We ran HSE06 + transition-state theory with r²SCAN prefactors on interstitial hydrogen in amorphous indium zinc oxide (In:Zn = 1:2) (156-atom sample no. 7) (remark: a learned potential made the glass; the activation energy is too high, to judge by measurements; corrected for the glass's own relaxation) and found that its log10 of the defect diffusion coefficient in cm²/s for charge state +1 at 100 °C is -15.4, its log10 of the defect diffusion coefficient in cm²/s for charge state +1 at 200 °C is -12.5, its log10 of the defect diffusion coefficient in cm²/s for charge state +1 at 300 °C is -10.6 and its log10 of the defect diffusion coefficient in cm²/s for charge state +1 at 400 °C is -9.2. When interstitial hydrogen in amorphous tin zinc oxide (Sn:Zn = 1:2) (154-atom sample no. 4) is calculated with r²SCAN + transition-state theory (remark: a learned potential made the glass; the activation energy is too high, to judge by measurements on In-Ga-Zn oxides), the log10 of the defect diffusion coefficient in cm²/s for charge state +1 at 100 °C is -15.8, the log10 of the defect diffusion coefficient in cm²/s for charge state +1 at 200 °C is -12.9, the log10 of the defect diffusion coefficient in cm²/s for charge state +1 at 300 °C is -11.0 and the log10 of the defect diffusion coefficient in cm²/s for charge state +1 at 400 °C is -9.7. When O vacancy in amorphous In–Ga–Zn–O with a cation ratio In:Ga:Zn of 3:1:2 (168-atom sample no. 6) is calculated with HSE06 + transition-state theory with r²SCAN prefactors (remark: a learned potential made the glass; not checked against measurements; corrected for the glass's own relaxation; a lower path may be missing), the log10 of the defect diffusion coefficient in cm²/s for charge state +2 at 100 °C is -20.9. We ran HISS + transition-state theory with r²SCAN prefactors on interstitial hydrogen in amorphous indium zinc oxide (In:Zn = 2:1) (168-atom sample no. 7) (remark: a learned potential made the glass; the activation energy is too high, to judge by measurements) and found that its log10 of the defect diffusion coefficient in cm²/s for charge state +1 at 100 °C is -18.5. When interstitial H in amorphous In2O3 (in cells of 150 atoms) (150-atom sample no. 4) is calculated with HISS + transition-state theory with r²SCAN prefactors (remark: a learned potential made the glass; the activation energy is too high, to judge by measurements on In-Ga-Zn oxides), the log10 of the defect diffusion coefficient in cm²/s for charge state +1 at 100 °C is -19.6, the log10 of the defect diffusion coefficient in cm²/s for charge state +1 at 200 °C is -15.5, the log10 of the defect diffusion coefficient in cm²/s for charge state +1 at 300 °C is -12.9 and the log10 of the defect diffusion coefficient in cm²/s for charge state +1 at 400 °C is -11.1. We ran HSE06 (relaxed in HSE06) + transition-state theory with r²SCAN prefactors on O vacancy in amorphous In–Ga–Zn–O with a cation ratio In:Ga:Zn of 10:1:1 (177-atom sample no. 1) (remark: a learned potential made the glass; not checked against measurements; the highest saddle's energy is only estimated; a lower path may be missing) and found that its log10 of the defect diffusion coefficient in cm²/s for charge state +2 at 100 °C is -24.3, its log10 of the defect diffusion coefficient in cm²/s for charge state +2 at 200 °C is -19.2, its log10 of the defect diffusion coefficient in cm²/s for charge state +2 at 300 °C is -15.8 and its log10 of the defect diffusion coefficient in cm²/s for charge state +2 at 400 °C is -13.5. We ran HSE06 + transition-state theory with r²SCAN prefactors on oxygen vacancy in amorphous mixed Ga–Zn oxide, metal ratio Ga:Zn = 1:5 (150-atom sample no. 6) (remark: a learned potential made the glass; not checked against measurements; corrected for the glass's own relaxation) and found that its base-10 logarithm of the defect diffusivity in cm²/s at 100 °C, Fermi energy at the conduction band edge, with trapping at charge 0 is -21.8, its base-10 logarithm of the defect diffusivity in cm²/s at 200 °C, Fermi energy at the conduction band edge, with trapping at charge 0 is -17.0, its base-10 logarithm of the defect diffusivity in cm²/s at 300 °C, Fermi energy at the conduction band edge, with trapping at charge 0 is -13.9 and its base-10 logarithm of the defect diffusivity in cm²/s at 400 °C, Fermi energy at the conduction band edge, with trapping at charge 0 is -11.7. When O vacancy in amorphous In–Ga–Zn–O with a cation ratio In:Ga:Zn of 2:1:1 (171-atom sample no. 4) is calculated with HISS + transition-state theory with r²SCAN prefactors (remark: a learned potential made the glass; not checked against measurements; corrected for the glass's own relaxation), the base-10 logarithm of the defect diffusivity in cm²/s at 100 °C, Fermi energy at the conduction band edge, with trapping at charge 0 is -17.2, the base-10 logarithm of the defect diffusivity in cm²/s at 200 °C, Fermi energy at the conduction band edge, with trapping at charge 0 is -13.9, the base-10 logarithm of the defect diffusivity in cm²/s at 300 °C, Fermi energy at the conduction band edge, with trapping at charge 0 is -11.8 and the base-10 logarithm of the defect diffusivity in cm²/s at 400 °C, Fermi energy at the conduction band edge, with trapping at charge 0 is -10.4. We ran DD-PBE0 + transition-state theory with r²SCAN prefactors on interstitial H in amorphous In-W-Zn oxide (In:W:Zn = 3:1:2) (mean over samples) (remark: a learned potential made the glass; the activation energy is too high, to judge by measurements on In-Ga-Zn oxides) and found that its log10 of the defect diffusion coefficient in cm²/s for charge state +1 at 100 °C is -17.8, its log10 of the defect diffusion coefficient in cm²/s for charge state +1 at 200 °C is -14.4, its log10 of the defect diffusion coefficient in cm²/s for charge state +1 at 300 °C is -12.2 and its log10 of the defect diffusion coefficient in cm²/s for charge state +1 at 400 °C is -10.6. When interstitial H in amorphous Ga2O3 (mean over samples) is calculated with DD-PBE0 + transition-state theory with r²SCAN prefactors (remark: a learned potential made the glass; the activation energy is too high, to judge by measurements), the base-10 logarithm of the defect diffusivity in cm²/s at 100 °C, Fermi energy at the conduction band edge, with trapping at charge -1 is -33.0, the base-10 logarithm of the defect diffusivity in cm²/s at 200 °C, Fermi energy at the conduction band edge, with trapping at charge -1 is -26.2, the base-10 logarithm of the defect diffusivity in cm²/s at 300 °C, Fermi energy at the conduction band edge, with trapping at charge -1 is -21.9 and the base-10 logarithm of the defect diffusivity in cm²/s at 400 °C, Fermi energy at the conduction band edge, with trapping at charge -1 is -18.8. When H interstitial in amorphous In-Sn-Zn-O (In:Sn:Zn = 3:1:2) (145-atom sample no. 5) is calculated with DD-PBE0 + transition-state theory with r²SCAN prefactors (remark: a learned potential made the glass; the activation energy is too high, to judge by measurements on In-Ga-Zn oxides), the log10 of the defect diffusion coefficient in cm²/s for charge state +1 at 100 °C is -17.7, the log10 of the defect diffusion coefficient in cm²/s for charge state +1 at 200 °C is -14.5, the log10 of the defect diffusion coefficient in cm²/s for charge state +1 at 300 °C is -12.5 and the log10 of the defect diffusion coefficient in cm²/s for charge state +1 at 400 °C is -11.1. We ran HSE06 + transition-state theory with r²SCAN prefactors on interstitial H in amorphous Ga-Zn oxide (Ga:Zn = 1:2) (156-atom sample no. 1) (remark: a learned potential made the glass; the activation energy is too high, to judge by measurements) and found that its base-10 logarithm of the defect diffusivity in cm²/s at 100 °C, Fermi energy at the conduction band edge, with trapping at charge -1 is -17.1, its base-10 logarithm of the defect diffusivity in cm²/s at 200 °C, Fermi energy at the conduction band edge, with trapping at charge -1 is -13.8, its base-10 logarithm of the defect diffusivity in cm²/s at 300 °C, Fermi energy at the conduction band edge, with trapping at charge -1 is -11.7 and its base-10 logarithm of the defect diffusivity in cm²/s at 400 °C, Fermi energy at the conduction band edge, with trapping at charge -1 is -10.2. When interstitial H in amorphous In-W oxide (In:W = 5:1) (165-atom sample no. 5) is calculated with HISS + transition-state theory with r²SCAN prefactors (remark: a learned potential made the glass; the activation energy is too high, to judge by measurements on In-Ga-Zn oxides), the base-10 logarithm of the defect diffusivity in cm²/s at 100 °C, Fermi energy at the conduction band edge, with trapping at charge -1 is -17.6, the base-10 logarithm of the defect diffusivity in cm²/s at 200 °C, Fermi energy at the conduction band edge, with trapping at charge -1 is -13.9, the base-10 logarithm of the defect diffusivity in cm²/s at 300 °C, Fermi energy at the conduction band edge, with trapping at charge -1 is -11.5 and the base-10 logarithm of the defect diffusivity in cm²/s at 400 °C, Fermi energy at the conduction band edge, with trapping at charge -1 is -9.9. When H interstitial in amorphous In-Ga-Zn-O (In:Ga:Zn = 1:3:6) (154-atom sample no. 1) is calculated with r²SCAN + transition-state theory (remark: a learned potential made the glass; the activation energy is too high, to judge by measurements), the base-10 logarithm of the defect diffusivity in cm²/s at 100 °C, Fermi energy at the conduction band edge, with trapping at charge -1 is -15.8, the base-10 logarithm of the defect diffusivity in cm²/s at 200 °C, Fermi energy at the conduction band edge, with trapping at charge -1 is -12.8, the base-10 logarithm of the defect diffusivity in cm²/s at 300 °C, Fermi energy at the conduction band edge, with trapping at charge -1 is -10.9 and the base-10 logarithm of the defect diffusivity in cm²/s at 400 °C, Fermi energy at the conduction band edge, with trapping at charge -1 is -9.5. We ran HSE06 + transition-state theory with r²SCAN prefactors on interstitial hydrogen in amorphous indium gallium oxide (In:Ga = 1:5) (180-atom sample no. 4) (remark: a learned potential made the glass; the activation energy is too high, to judge by measurements) and found that its base-10 logarithm of the defect diffusivity in cm²/s at 100 °C, Fermi energy at the conduction band edge, with trapping at charge -1 is -18.7, its base-10 logarithm of the defect diffusivity in cm²/s at 200 °C, Fermi energy at the conduction band edge, with trapping at charge -1 is -15.0 and its base-10 logarithm of the defect diffusivity in cm²/s at 300 °C, Fermi energy at the conduction band edge, with trapping at charge -1 is -12.6. When H interstitial in amorphous In-Ga-Zn-O (In:Ga:Zn = 1:4:1) (174-atom sample no. 6) is calculated with HISS + transition-state theory with r²SCAN prefactors (remark: a learned potential made the glass; the activation energy is too high, to judge by measurements), the log10 of the defect diffusion coefficient in cm²/s for charge state +1 at 100 °C is -19.7, the log10 of the defect diffusion coefficient in cm²/s for charge state +1 at 200 °C is -15.8, the log10 of the defect diffusion coefficient in cm²/s for charge state +1 at 300 °C is -13.3 and the log10 of the defect diffusion coefficient in cm²/s for charge state +1 at 400 °C is -11.5. We ran HSE06 + transition-state theory with r²SCAN prefactors on H interstitial in amorphous In-Ga-Zn-O (In:Ga:Zn = 1:1:2) (162-atom sample no. 6) (remark: a learned potential made the glass; the activation energy is too high, to judge by measurements) and found that its log10 of the defect diffusion coefficient in cm²/s for charge state +1 at 100 °C is -16.9, its log10 of the defect diffusion coefficient in cm²/s for charge state +1 at 200 °C is -13.7, its log10 of the defect diffusion coefficient in cm²/s for charge state +1 at 300 °C is -11.6 and its log10 of the defect diffusion coefficient in cm²/s for charge state +1 at 400 °C is -10.2. We ran HSE06 (relaxed in HSE06) + transition-state theory with r²SCAN prefactors on interstitial H in amorphous In-Ga-Sn-Zn oxide (In:Ga:Sn:Zn = 2:1:1:2) (145-atom sample no. 5) (remark: a learned potential made the glass; the activation energy is too high, to judge by measurements on In-Ga-Zn oxides) and found that its log10 of the defect diffusion coefficient in cm²/s for charge state +1 at 100 °C is -18.5, its log10 of the defect diffusion coefficient in cm²/s for charge state +1 at 200 °C is -14.8, its log10 of the defect diffusion coefficient in cm²/s for charge state +1 at 300 °C is -12.3 and its log10 of the defect diffusion coefficient in cm²/s for charge state +1 at 400 °C is -10.6.